Task: estimate the DFT-r2SCAN result for HfTi3N(100) surface in #31 (top layer 2 Ti, then HfTiN).
Answer: electron work function 3.36 eV

Q: What does DFT-r2SCAN give for Sc3SnB(110) surface in #221 (top layer a half layer of Sc, then ScSnB)?
A: The electron work function is 2.47 eV.

Task: estimate the DFT-r2SCAN result for ZrPt(001) surface in #63 (top layer ZrPt, then ZrPt).
Answer: electron work function 4.00 eV

Task: estimate the DFT-r2SCAN result for Cu2AlSe2S(110) surface in #9 (top layer Se, then Cu).
Answer: electron work function 5.94 eV